According to r²SCAN+rVV10, MoOCl4 adsorbed on a full inhibitor layer of trimethoxy(propyl)silane (bound by Si(nPr)(OMe)3 + H* → SiC5H13O2* + CH4O; 2.8 per nm²) on amorphous SiO2 with 4.1 OH/nm² (1.45 nm² cell) (remark: not checked against measurements; one patch of a glass that a learned potential made; the slab has a lower form) has a molecular adsorption energy (negative if bound) of -0.53 eV. At the r²SCAN ΔSCF on r²SCAN+rVV10 geometries level, a surface Ti atom (bonded to 5 N, and to Si of the adsorbate; 0.1 Å below the adsorbate-free surface's top heavy atom) beside reacted SiCl4 (split into Cl3Si (on Ti) and Cl (on Ti)) on bare, unpassivated (100) TiN (coverage 0.86 per nm²) (remark: its lab check passed, but had no case like this; other products may be lower) shows a core-level Ti 2p3/2 binding-energy shift (relative to the substrate's own line) of 0.04 eV, an initial-state part of the Ti 2p3/2 shift (relative to the substrate's own line) of 0.02 eV and a final-state (screening) part of the Ti 2p3/2 shift (relative to the substrate's own line) of 0.02 eV.